First-principles data

Calculations on the neutral V_{Sn} defect in Nb1 Sn2 (space group #70) (16g site at (0.12, 0.12, 0.54), under Sn-rich conditions) with DFT (r2SCAN) yield a unrelaxed formation energy of 2.56 eV and a change of net moment of 0.0 μB.